Computed values

crystal	space group	case	method	remark	result
AuSrBa	C2/m	-	r²SCAN+rVV10	-	net magnetic moment μ 0.00 μB/atom
PbIn4Sr3	Cmcm	p-type conduction	r²SCAN+SOC	The undoped crystal's own electrons and holes change the coefficient by 10 μV/K or more up to 10²⁰ per cm³ at 300 K, up to 10²¹ at 600 K and up to 10²¹ at 900 K, and the second set's often at heavier doping and lower temperature too. Those values hang on the overlap, and on giving electrons and holes the same relaxation time. r2SCAN can close a real gap. HSE06 gives these bands no gap	Seebeck coefficient at 900 K and a carrier concentration of 1e+18 cm⁻³ 3 μV/K; Seebeck coefficient at 900 K and a carrier concentration of 1e+19 cm⁻³ 4 μV/K; Seebeck coefficient at 900 K and a carrier concentration of 1e+20 cm⁻³ 6 μV/K
La2Si3O9	P63/m	-	GW (G₀W₀@r²SCAN)	-	calculated min. direct gap 7.41 eV; calculated electronic band gap E_g with SOC included 7.15 eV; calculated lowest direct energy gap with spin–orbit effects 7.40 eV
InIr2U2	P4/mbm	-	DFT-r2SCAN	-	V_zz(Ir) -28.3 ×10²¹ V/m²; iridium electric field gradient (EFG) asymmetry parameter 0.80; Ir NQCC (absolute value) 558 MHz; highest NQR transition frequency for Ir 307 MHz